Calculated properties

compound  case  theory  remark  root-mean-square width of the entire electron spin resonance spectrum arising from indium, gallium and hydrogen hyperfine interactions [mT]  standard deviation σ of the entire In, Ga and H hyperfine pattern in ESR after removing the nucleus with the largest contribution [mT]  spin participation number divided by the number of atoms in the cell (N ≈ 170)
amorphous InGaZnO4 of low density (5.53 g/cm³)  O vacancy with one H 2.1 Å away (charge 0; as H on metal; the missing O was bonded to 2 In and 1 Zn; the metals nearest to the vacant site are In at 2.1 Å, In at 2.1 Å, Zn at 2.4 Å, Zn at 3.6 Å and Zn at 3.6 Å)  r2SCAN  not checked against measurements; a learned potential made the glass; the structure isn't a minimum in HSE06; it may ionize in a larger cell; this form is never the stable one in HSE06  372.8  146.9  0.052